{"formula": "As1 Ga3 P2", "sg": "P3m1, trigonal", "xc": "GFN1-xTB (tight binding)", "frequency of the lowest Γ-point optical mode (negative values denote imaginary frequencies) [cm⁻¹]": 53.88}
{"formula": "BaSrHf2O6", "sg": "Fm-3m", "case": "-3.6% biaxial strain in the (001) plane, other dimensions held", "xc": "DFT (r2SCAN)", "avg. NN distance rNN [angstrom]": 2.173, "shortest Ba nearest-neighbour distance [angstrom]": 2.819, "longest Ba–neighbour distance in the first coordination sphere [angstrom]": 2.872}
{"formula": "Co1 Pd1", "sg": "C2/m, monoclinic", "xc": "DFT (PBE)", "DOS within ~0.2 eV of EF [states/eV per atom]": 1.176, "average Fermi velocity [10⁵ m/s]": 2.657, "spin polarization near EF [%]": -78.05, "largest local magnetic moment (spin contribution) [μB]": 1.968, "experiment": "Co1 Pd1 (phase not stated): ordered moment = 1.97 μB (for Co, neutron diffraction)"}
{"formula": "Se1 Te2 Zn3", "sg": "P3m1, trigonal", "xc": "HSE06@PBE", "calculated direct band gap [eV]": 1.316}
{"formula": "Ti1 W1", "sg": "Cmmm, orthorhombic", "case": "[010] axis strained by +3%, remaining dimensions unchanged", "xc": "DFT (r2SCAN)", "remark": "without LO-TO splitting", "highest optical phonon frequency at Γ [cm⁻¹]": 226}
{"formula": "monoclinic dirubidium molybdate", "xc": "DFT (PBEsol)", "lattice constant a [angstrom]": 12.74, "b-axis length [angstrom]": 6.205, "cell length c [angstrom]": 7.804, "crystallographic density Dx [g/cm^3]": 3.954, "avg. NN distance rNN [angstrom]": 2.071, "β angle of the conventional unit cell [degrees]": 115.7, "experiment": "density = 3.85 g/cm³"}
{"formula": "GaBNP", "sg": "P3m1", "xc": "hybrid DFT (HSE06)", "calculated bandgap [eV]": 1.35}
{"formula": "α-Ga2O3", "sg": "R-3c", "case": "+0.5% biaxial strain in the (0001) plane", "xc": "PET-OMAD-S (machine-learned potential)", "E_strain [meV per atom]": 0.652, "average of the two in-plane principal stresses (tension taken as positive) [GPa]": 2.151}